## monoclinic SrLaScZrO₆ (space group Pc, No. 7)
G0W0 with spin-orbit coupling results
theoretical bandgap energy: 6.53 eV

## tetragonal Li₃₁GdPO₈Cl₁₅ (space group P4mm, No. 99)
HSE results
theoretical bandgap energy: 2.94 eV

## orthorhombic BiAlS₃ (space group Ama2, No. 40)
HSE results
theoretical bandgap energy: 2.65 eV

## triclinic CdZnBe₃S₅ (space group P1, No. 1)
r2SCAN+rVV10 results
theoretical bandgap energy: 3.58 eV

## orthorhombic La₃NTe₃ (space group Pnma, No. 62)
r2SCAN+rVV10 results
theoretical bandgap energy: 1.03 eV

## AlSiCN (space group Pmn21)
HSE results
theoretical bandgap energy: 2.32 eV

## face-centered cubic Pd, NM calculation
r²SCAN results
theoretical bandgap energy: 0.00 eV
measured: Pd (Fm-3m): band gap 0 eV (a metal, no gap)

## trigonal LaSiAsO₆ (space group P312, No. 149)
HSE results
theoretical bandgap energy: 6.18 eV